First-principles data

According to r2SCAN, CrTa3Zr2 (space group R-3m) (uniaxially strained by -1.2% along [1-100]) has a mean transverse strain of 0.432 %.

At the r2SCAN level, AsGa2In2N3 (space group P3m1) (uniaxially strained by -1.6% along [0001]) shows a mean transverse strain of 0.447 %.